Within r2SCAN+rVV10, a C atom (in C8H21HfO4; bonded to 3 H and C; C-C 1.52 Å; one of 2 alike) of reacted Hf(OEt)4 (turned into C8H21HfO4 (with H from the slab, on O)) on α-cristobalite SiO2(101) surface with 4.9 single silanol groups per nm² (surface coverage 0.61 nm⁻²) (remark: other products may be lower) is found to have a bond length C-H of 1.09 Å and a height above the adsorbate-free surface's top heavy atom of 1.5 Å. A C atom (bonded to 2 H, O and C) of intact adsorbed EtOH on clean (100) surface of silicon with p(2×2) ordering of buckled dimers (surface coverage 0.85 nm⁻²) was studied in r2SCAN+rVV10, where its bond length C-H equals 1.09 Å, its bond length C-O equals 1.48 Å, its bond length C-C equals 1.50 Å and its height above the adsorbate-free surface's top heavy atom equals 1.5 Å. Within r2SCAN+rVV10, a C atom (in C14H17Ru; bonded to H, 2 C and Ru, and to 2 Ru of the surface) of the adsorbed product of the step Ru(EtCp)2 → C14H17Ru* + H* (Ru(EtCp)2 dissociates at a C-H bond of an ethyl's CH3) on pristine ruthenium (0001) substrate (surface coverage 0.99 nm⁻²) (remark: the product may have lower forms) is found to have a bond length C-H of 1.09 Å, a bond length C-C of 1.46 Å, a bond length C-Ru of 2.21 Å, a shortest bond length C-Ru (to the surface) of 2.61 Å, a longest bond length C-Ru (to the surface) of 2.62 Å and a height above the adsorbate-free surface's top heavy atom of 2.2 Å. A C atom (in C8H10O2Ru; bonded to 2 H, C and Ru; one of 2 alike) of the adsorbed product of the step Ru(dmbd)(CO)3 → Ru(dmbd)(CO)2* + CO* (dmbd = 2,3-dimethylbutadiene) on bare Rh(111) (coverage 1.01 per nm²) was studied in r2SCAN+rVV10 (remark: the product may have lower forms), where its bond length C-H equals 1.08 Å, its bond length C-C equals 1.42 Å, its bond length C-Ru equals 2.21 Å and its height above the adsorbate-free surface's top heavy atom equals 4.3 Å. Within r2SCAN+rVV10, a C atom (bonded to 3 H and C) of intact adsorbed EtSH on clean (10-10)-oriented AlN surface (surface coverage 1.08 nm⁻²) (remark: at best metastable, as a reacted form is lower) is found to have a bond length C-H of 1.09 Å, a bond length C-C of 1.52 Å and a height above the adsorbate-free surface's top heavy atom of 3.5 Å. Within r2SCAN+rVV10, a C atom (bonded to H and 2 C; the 2nd highest in binding energy of 3 such; one of 6 alike) of gaseous triphenylbismuth (BiPh3) (gas phase, single molecule) is found to have a bond length C-H of 1.08 Å and a bond length C-C of 1.39 Å. Within r2SCAN+rVV10, a C atom (bonded to H, 2 C and Ru; one of 3 alike) of intact adsorbed (2,4-dimethylpentadienyl)(ethylcyclopentadienyl)ruthenium on clean (110)-oriented RuAl surface (surface coverage 1.00 nm⁻²) (remark: partly dissociated, with a bond stretched by over 18%) is found to have a bond length C-H of 1.08 Å, a shortest bond length C-C of 1.43 Å, a longest bond length C-C of 1.46 Å, a bond length C-Ru of 2.20 Å and a height above the adsorbate-free surface's top heavy atom of 3.3 Å. A C atom (bonded to H, 2 C and Mg; one of 6 alike) of intact adsorbed MgCp2 on amorphous Si3N4 slab terminated by NH2 (4.3 nm⁻²) and NH (4.3 nm⁻²) (surface coverage 0.86 nm⁻²) was studied in r2SCAN+rVV10 (remark: one small patch, and a learned potential made the glass; the surface is metastable, as it has a lower form; partly dissociated, with a bond stretched by over 18%), where its bond length C-H equals 1.08 Å, its bond length C-C equals 1.41 Å, its bond length C-Mg equals 2.51 Å and its height above the adsorbate-free surface's top heavy atom equals 2.0 Å. Within r2SCAN+rVV10, a C atom (in CH3; bonded to 3 H, and to Si of the surface) of reacted ZnMe2 (split into CH3Zn (on Ni and Si) and CH3 (on Si)) on bare Pnma-NiSi(010) (shortest cell edge along b) (surface coverage 0.89 nm⁻²) (remark: the thin slab distorts; the surface is metastable, as it has a lower form; other products may be lower) is found to have a bond length C-H of 1.09 Å, a bond length C-Si (to the surface) of 1.89 Å and a height above the adsorbate-free surface's top heavy atom of 1.9 Å. Within r2SCAN+rVV10, a C atom (bonded to 3 H and C; one of 4 alike) of gaseous bis(acetylacetonato)tin (Sn(acac)2) (isolated molecule) is found to have a bond length C-H of 1.09 Å and a bond length C-C of 1.50 Å. Within r2SCAN+rVV10, a C atom (bonded to H and 2 C, and to Cu of the surface; one of 3 alike) of intact adsorbed pyridine on pristine copper (100) substrate (surface coverage 0.99 nm⁻²) is found to have a bond length C-H of 1.08 Å, a shortest bond length C-C of 1.42 Å, a longest bond length C-C of 1.43 Å, a bond length C-Cu (to the surface) of 2.16 Å and a height above the adsorbate-free surface's top heavy atom of 2.2 Å. Within r2SCAN+rVV10, a C atom (bonded to 3 H and C; one of 3 alike) of gaseous triethoxyborane (B(OEt)3) (gas phase, single molecule) is found to have a bond length C-H of 1.09 Å and a bond length C-C of 1.51 Å. Within r2SCAN+rVV10, a C atom (in C5H14AlO; bonded to H, O and 2 C) of reacted AlMe2(OiPr) (turned into C5H14AlO (with H from the slab, on O)) on O-terminated TiN(111) (1 ML of O on the sites of the next N layer, with H on one third of the O atoms) (surface coverage 1.08 nm⁻²) (remark: an idealized termination; other products may be lower) is found to have a bond length C-H of 1.09 Å, a bond length C-O of 1.46 Å, a shortest bond length C-C of 1.51 Å, a longest bond length C-C of 1.52 Å and a height above the adsorbate-free surface's top heavy atom of 3.2 Å. Within r2SCAN+rVV10, a C atom (bonded to 3 H and C; one of 3 alike) of gaseous dicobalt hexacarbonyl tert-butylacetylene (CCTBA) (gas phase, single molecule) is found to have a bond length C-H of 1.09 Å and a bond length C-C of 1.54 Å. A C atom (in a molecule with no bond to the surface; bonded to H, 2 C and Ru; one of 8 alike) of intact adsorbed Ru(EtCp)2 on amorphous InGaZnO4 with 6.9 OH groups/nm² (surface coverage 0.86 nm⁻²) was studied in r2SCAN+rVV10 (remark: one small patch, and a learned potential made the glass; the surface is metastable, as it has a lower form), where its bond length C-H equals 1.08 Å, its shortest bond length C-C equals 1.43 Å, its longest bond length C-C equals 1.44 Å, its bond length C-Ru equals 2.19 Å and its height above the adsorbate-free surface's top heavy atom equals 0.5 Å. Within r2SCAN+rVV10, a C atom (in C2H6ClSi; bonded to 3 H and Si; one of 2 alike) of reacted SiMe2Cl2 (split into C2H6ClSi (on Ir) and Cl (on Ir)) on pristine iridium (111) substrate (surface coverage 0.98 nm⁻²) (remark: other products may be lower) is found to have a bond length C-H of 1.09 Å, a bond length C-Si of 1.87 Å and a height above the adsorbate-free surface's top heavy atom of 3.3 Å.